When the first transition state in the aqueous cleavage of the Si-O bond of Si(OH)3-OH by F⁻ (6 further explicit waters, etchant at 1 mol/L, associative path; at this point: Si-F forms) is calculated with ωB97M-V/SMD//B3LYP-D4, the Si–O(leaving group) Wiberg bond index is 0.73, the net atomic charge of the silicon centre from intrinsic atomic orbitals is 1.90 e, the IAO partial charge of the leaving oxygen atom is -0.92 e and the Wiberg bond index of the forming Si–F bond is 0.21.

We ran HSE06 on r²SCAN geometries on an O atom (bonded to 3 In; 3.86 Å from the defect) at an O vacancy (charge +2; the missing O was bonded to 2 In and 2 Zn; nearest metals Zn at 2.1 Å, In at 2.2 Å, In at 2.4 Å, Zn at 3.1 Å and In at 3.8 Å) in amorphous In-Ga-Zn oxide (In:Ga:Zn = 3:1:1) (remark: such values missed their lab check; a learned potential made the glass) and found that its nuclear quadrupole coupling constant C_Q of ¹⁷O is 4.00 MHz.

When C substituting for Si (C_{Si}) in ZrSiO4 (space group I41/amd) is calculated with r2SCAN (remark: this charge state isn't settled), the QTAIM charge of the C atom with the defect in the -2 charge state is 0.94 e.

When the O interstitial near the amorphous Al2O3/monolayer MoS2 interface (charge-dependent bonding (+1: 2 Al + 1 O, -2: 3 Al), 5.5 Å within a-Al2O3 from interface 1) is calculated with HSE06+D3(BJ) (remark: one site in one model; its depth differs with its charge), the M_tot (spin) for charge state -1 is 1 μB, the distance from the O atom to its nearest bonded neighbor, Al, in the -1 charge state is 1.834 angstrom, the net atomic charge on the O atom from IAO population analysis, charge state -1 is -0.47 e and the maximum on-site spin moment from Hirshfeld partitioning, on O, charge state -1 is 0.79 μB.

When thermal ALD of TiSi on Si-terminated TiSi(210) (axes b < c < a) from Ti(CH3)2Cp2, then Si2Cl6, then H2 (doses: 10 Pa for 2 s then 100 Pa for 10 s then 100 Pa for 10 s, with 5 s purges) is calculated with a mean-field microkinetic model on r²SCAN+rVV10//rev-vdW-DF2 (worse than guessing on published processes) (remark: this model missed its lab check; growth from the precursor alone may be false; the model has no sink for the precursor's carbon, so any that stays limits growth; some by-products' volatility is assumed; no growth of TiSi, with solid SiC favoured; that may be false, as this functional puts deposition too far uphill), the net GPC (Si, 100 °C) is 0.00 atoms/nm², the net GPC (Ti, 100 °C) is 0.00 atoms/nm², the net GPC (Si, 300 °C) is 0.10 atoms/nm² and the net GPC (Ti, 300 °C) is 0.056 atoms/nm².

We ran r²SCAN+rVV10 on rev-vdW-DF2 geometries on an ordered monolayer of the amine C12H27N (R-NH2 → RNH2*, R = dodecyl) on clean AlN(10-10) (remark: not checked against measurements; a small difference, which magnifies errors; at one density or more, protons moved, so the layer isn't quite the equation's product) and found that its grafting energy per additional molecule between grafting densities of 2.59 and 3.24 nm⁻² (negative = favourable) is -3.4 eV and its grafting energy per additional molecule between grafting densities of 3.24 and 4.32 nm⁻² (negative = favourable) is -3.2 eV.

When O interstitial near the polar-face interfaces of SiO2 on 4H-SiC, model 3 (4H-SiC (0001) Si-face/SiO2, interface 1, 4.6 Å into the 4H-SiC, charge 0 bonded to 1 C and 1 Si, charge -2 bonded to 3 Si) is calculated with r2SCAN (remark: one site in one model; the same calculation in HSE06 missed its lab check), the thermodynamic charge-state transition energy (0/-2) measured from the valence band top of 4H-SiC is 2.34 eV.

When a complex of C substituting for O and Ta substituting for Hf (C_{O}–Ta_{Hf}) in m-HfO2 (charge +2, spin 1/2, on the O site with 3 Hf at a mean 2.08 Å, about C1 symmetry, nucleus: O with 1 C at 1.44 Å, 1 Ta at 2.19 Å and 2 Hf at 2.22 to 2.23 Å, 1.44 Å from the atom with the most spin) is calculated with r²SCAN on HSE06 geometries, the CQ(¹⁷O) is -6.93 MHz and the integrated spin magnetization in the atom's Voronoi volume is 0.074 electrons.

When an O atom (bonded to 4 In; 2.28 Å from the defect) at an O vacancy (charge +2; the missing O was bonded to 4 In; nearest metals In at 2.1 Å, In at 2.2 Å, In at 2.4 Å, In at 2.6 Å and In at 3.5 Å) in amorphous In-Ga-O with In:Ga = 3:1 is calculated with r2SCAN (remark: not checked against measurements; a learned potential made the glass; the structure isn't a minimum in HSE06; without the cell's charged background, about 0.2 eV higher per unit of positive charge; with the core hole its sign may differ), the initial-state O 1s binding energy relative to the average for oxygen in the defect-free film is -0.04 eV and the initial-state O 1s core-level shift (CLS) from the same atom's binding energy in the pristine structure is 0.21 eV.

When perovskite SrZrO3 with 1 Zn_Zr and 2 Nb_Zr substitutions in 8 formula units (lowest-energy configuration found, zero stress, SG P-1, pseudocubic a ≤ b ≤ c, single-domain, 0 K, strain held fixed) is calculated with r²SCAN+rVV10 with PBEsol's Born charges and ε∞ (remark: not checked against measurements), the large-signal permittivity along b over ±1 MV/cm is 46.3, the change in polarization along b on applying 1 MV/cm is 4.01 μC/cm2 and the stored energy density at 1 MV/cm along the b axis is 2.01 J/cm³.

We ran DD-RSH-CAM on Ru substituting for Si (Ru_{Si}) in zircon-type HfSiO4 (remark: less sure for a partly filled d or f shell) and found that its (−3/−4) thermodynamic transition level above the valence band edge is 7.53 eV and its (−3/−4) thermodynamic transition level below the conduction band edge is 1.36 eV.

We ran HSE06 on a (V_O + 2H) defect near the interface of orthorhombic Hf0.5Zr0.5O2(100) on an amorphous SiO2 layer (in the amorphous SiO2, 1.9 Å away from interface 1) (remark: one site in one model; a metastable level; the passivant doesn't stay bonded at the defect; this method missed its lab check) and found that its E(+2/+1) − Ev, orthorhombic Hf0.5Zr0.5O2 is 5.36 eV, its E(+1/0) − Ev, orthorhombic Hf0.5Zr0.5O2 is 1.98 eV, its E(0/-1) − Ev, orthorhombic Hf0.5Zr0.5O2 is 5.29 eV and its E(-1/-2) − Ev, orthorhombic Hf0.5Zr0.5O2 is 4.02 eV.